DFT results

formula  space group  theory  result
As3Ba2Pd4Sb  P-4m2, #115  DFT (r2SCAN)  permittivity at 633 nm (ε1) -5.3; permittivity at 633 nm (ε2) 7.3
Cs2H4KNa  P2/m, #10  DFT (r2SCAN)  energy of formation -0.21 eV/atom
K2O12PbTe3  R-3m, #166  hybrid DFT (HSE06)  calculated band gap 2.41 eV
orthorhombic CuGeO3  Pmma  r2SCAN shifted to the HSE06 gap  onset of direct absorption at 1 per μm 3.98 eV; calculated onset above band gap 0.03 eV; onset of direct absorption at 10 per μm 4.01 eV; direct absorption at 589 nm 0.00 per μm; efficiency of an ideal solar cell 0.5 μm thick by direct absorption 0.0 %
AuLa2Ni3Sb4  P-4m2, #115  DFT (r2SCAN)  states at the Fermi level 0.35 per eV per atom
Pd2RhTa  P4/mmm, #123  DFT (r2SCAN)  states at Fermi level with spin-orbit coupling 0.14 per eV per atom
AuIrZn2  P4/mmm, #123  DFT (r2SCAN)  states at Fermi level with spin-orbit coupling 0.21 per eV per atom
CrGdO6S  P-31c, #163  r2SCAN+U  electron mass (in the ab plane) 12 m_e; electron mass (along c) 3.2 m_e
Cl6Cs2HgW  R-3m, #166  r2SCAN+U+rVV10  net moment 0.00 μB/atom
Ag6CaSc  C2/m, #12  DFT (r2SCAN)  plasma frequency 4.57 eV; rms Fermi velocity 5.69 ×10⁵ m/s; resistivity times mean free path 14.6 ×10⁻¹⁶ Ω m²; lowest plasma frequency 4.01 eV; highest plasma frequency 4.99 eV; resistivity times mean free path along best axis 12.4 ×10⁻¹⁶ Ω m²
SrRh2SnP  P4/nmm  DFT (r2SCAN)  energy of formation -0.83 eV/atom
Hf10MnSb5  I422  DFT (r2SCAN)  states at Fermi level with spin-orbit coupling 0.65 per eV per atom
Sc3ZnGa3Ge2  P-62m  DFT (r2SCAN)  elastic constant (C11) 150 GPa; elastic constant (C12) 69.9 GPa; elastic constant (C13) 55.2 GPa; elastic constant (C33) 163 GPa; elastic constant (C44) 46.7 GPa
EuLiLuSe3  C2/m, #12  DFT (r2SCAN)  electrons per atom (filled shells, Eu 5d) 1.4; electrons per atom (filled shells, Eu 4f) 6.9; band centre from the Fermi level (filled shells, Eu 4f) -0.14 eV; electrons per atom (filled shells, Lu 5d) 1.9; electrons per atom (filled shells, Lu 4f) 14; band centre from the Fermi level (filled shells, Lu 4f) -6.18 eV
CoGa2Ti2  I41/amd, #141  DFT (r2SCAN)  shear modulus 78.6 GPa; Young's modulus 199 GPa; Poisson ratio 0.26; density 6.48 g/cm³; hydrostatic bulk modulus 140 GPa; universal anisotropy index 0.03
AgAlBa2Mg6  R-3m, #166  DFT (r2SCAN)  interband ε2 (3 eV) 7.4; interband ε2 (5 eV) 2.0
BaPt2Zn9  I41/amd, #141  DFT (r2SCAN)  electrons per atom (filled shells, Ba 5p) 6.0; band centre from the Fermi level (filled shells, Ba 5p) -13.47 eV; electrons per atom (filled shells, Pt 5d) 9.4; band centre from the Fermi level (filled shells, Pt 5d) -3.49 eV; electrons per atom (filled shells, Zn 3d) 10; band centre from the Fermi level (filled shells, Zn 3d) -7.47 eV
Fe19P12Sc4Ta  Pm, #6  DFT (r2SCAN)  nearest neighbours (Fe–P) 2.16 Å; nearest neighbours (Ta–P) 2.52 Å; nearest neighbours (Sc–P) 2.72 Å
Mn3Ni  P4/mmm, #123  DFT (r2SCAN)  states at the Fermi level 0.69 per eV per atom
Cl6InThTl  P-31c, #163  r2SCAN+rVV10  mean Bader basin volume (Tl) 33.3 Å³; mean Bader basin volume (In) 32.5 Å³; mean Bader basin volume (Th) 20.2 Å³; mean Bader basin volume (Cl) 35.5 Å³
AgBaIn4Pd2  R-3m, #166  DFT (r2SCAN)  states at the Fermi level 0.41 per eV per atom
F8OPSb  P21/c, #14  r2SCAN+rVV10  field gradient Vzz (Sb) 12.1 ×10²¹ V/m²; field gradient's asymmetry (Sb) 0.24; quadrupole coupling size (Sb) 158 MHz; highest NQR line (Sb) 47.0 MHz; field gradient Vzz (P) -4.79 ×10²¹ V/m²; field gradient's asymmetry (P) 0.04
CaMo(BO3)2  C2/c  r2SCAN+U  electrons per atom (filled shells, Mo 4d) 3.7; band centre from the valence band top (filled shells, Mo 4d) -3.54 eV; electrons per atom (filled shells, B 2p) 1.0; band centre from the valence band top (filled shells, B 2p) -5.55 eV; electrons per atom (filled shells, O 2p) 5.0; band centre from the valence band top (filled shells, O 2p) -3.92 eV
tetragonal CsN3  -  r2SCAN + spin-orbit coupling  valence spin splitting 0.00 meV; valence spin splitting coefficient α 0.00 eV Å; conduction spin splitting 0.00 meV; conduction spin splitting coefficient α 0.00 eV Å